Calculations on Zn3Sn2Se3Te2 (#166) with PET-MAD-S 1.6 (machine-learned potential) (remark: without LO-TO splitting) yield a top optical phonon of 162 cm⁻¹.